Simulation summary

Within optB88-vdW//rev-vdW-DF2, the reaction BH3* → BH2* + H* on Ru(0001) precovered with 6.9 Cl per nm² (1.02 nm² cell) (remark: the same calculation in rev-vdW-DF2 missed its lab check on clean surfaces' barriers; the saddle has no imaginary mode on a rigid slab; the saddle is mainly another motion than the bond's breaking) is found to have an activation energy from the adsorbed reactant of 0.14 eV, a transition-state energy relative to the separately adsorbed products of 0.40 eV and a transition-state energy relative to that on the clean surface, both referenced to the gas phase of 1.20 eV.
Within r2SCAN+rVV10//rev-vdW-DF2, the reaction Ir(EtCp)(cod)* → Ir(cyclo[C(CHCH3)CHCHCHCH])(cod)* + H* on Ir(211) (cod: 1,5-cyclooctadiene) (remark: the same calculation in rev-vdW-DF2 missed its lab check; an adsorbate's ring lies on the surface, and has nearly left its metal) is found to have an activation energy from the adsorbed reactant of 0.70 eV.
Within r2SCAN+rVV10//rev-vdW-DF2, cyclo[C(CH2O)CHCHCHCH]_ads → cyclo[C(CH2)CHCHCHCH]_ads + O_ads at the rhodium (100) surface (remark: the same calculation in rev-vdW-DF2 missed its lab check) is found to have an activation energy from the adsorbed reactant of 1.07 eV.
BI3(a) → BI2(a) + I(a) on the Mo(321) facet was studied in r2SCAN+rVV10//rev-vdW-DF2 (remark: the same calculation in rev-vdW-DF2 missed its lab check; an adsorbate has partly split; the saddle is mainly another motion than the bond's breaking; a reactant or product has no intact minimum; further bonds break past the saddle), where its activation energy from the adsorbed reactant equals 0.23 eV.
the reaction iPr-dad* → CH3CH(CH2)NCHCHNCH(CH3)CH3* + H* on Al-terminated NiAl(100) (iPr-dad: 1,4-diisopropyl-1,4-diazabutadiene) was studied in rev-vdW-DF2 (remark: this method missed its lab check), where its activation energy from the adsorbed reactant equals 1.31 eV and its transition-state energy relative to the gas-phase reactant equals -2.85 eV.